Calculated properties

LuMnSi (space group Pnma) by DFT (r2SCAN) → worst-axis ρ0λ 30.6 ×10⁻¹⁶ Ω m²
hexagonal MgIn2Ga6 (space group P6/mmm, no. 191) by DFT (r2SCAN) → worst-axis ρ0λ 12.8 ×10⁻¹⁶ Ω m²